Crystal & System & Functional & Remark & Energy relative to AcBbA BaAcB stacking [meV per unit cell] \\
\hline
bilayer of α-In2Se3-type In2Te3 (fourfold side down) on α-In2Se3-type In2Te3 (fourfold side up) in AcBbA AcCbA stacking & stacking order: bottom → top, anions: uppercase & optB86b-vdW & not checked against measurements; a layer's own planes begin to slip between the stable stackings; sensitive to the choice of valence shells & 110.62 \\